Calculated properties

r2SCAN meta-GGA run on Si-I, carbon-chlorine pair (C(Si)–Cl(i)), charge -1, Cs but nearly C3v symmetry, atom: the defect's Cl, with 1 Si and 1 C as neighbours finished: maximum eigenvalue of the atom's 3×3 on-site Hessian block (all other atoms frozen) = 24.7 eV/Å², intermediate principal value of the onsite force-constant tensor Φii (all other atoms clamped) = 1.09 eV/Å², on-site force constant along the softest direction (all other atoms fixed) = 1.06 eV/Å²